## α-Al2O3 (space group R-3c), Ga on Al's site next to a vacancy of O, charge +1, spin 1/2, about C1 symmetry, nucleus: Al with 5 O at 1.78 to 1.96 Å, 2.88 Å from the atom with the most spin
r2SCAN on HSE06 geometries results
remark: this charge is never the stable one
quadrupole coupling eQVzz/h of ²⁷Al: 5.28 MHz
net spin on the atom (in its Voronoi cell): 0.074 electrons

## wurtzite AlN (space group P63mc), Y on Al's site next to a vacancy of N, charge -2, spin 1/2, about Cs symmetry, nucleus: Al with 4 N at 1.86 to 1.90 Å, 5.3 Å from the atom with the most spin, mean of 2 alike
hybrid DFT (HSE06) results
quadrupole coupling eQVzz/h of ²⁷Al: -3.14 MHz
field-gradient asymmetry η: 0.66
net spin on the atom (in its Voronoi cell): 0.012 electrons
net s spin on the atom (in its PAW sphere): 0.004 electrons
net p spin on the atom (in its PAW sphere): 0.005 electrons
net d spin on the atom (in its PAW sphere): 0.001 electrons